Rh3Sb2Te2 in P21/c
functional: r2SCAN
states at the Fermi level: 0.41 per eV per atom